First-principles data

beta-gallium sesquioxide, C-Zr pair (C_O–Zr_Ga), charge -1, at a 6-fold site of Ga and a 4-fold site of O, C1 symmetry by HSE06 at r2SCAN's lattice → ⟨d(C–Ga)⟩ over 2 Ga neighbors of the defect C 1.891 Å